- Cd4 S4 Te1 Zn1 [Imm2], (100) facet, 8.3 Å film: PET-OMat-S (machine-learned potential) surface energy 0.3 J/m²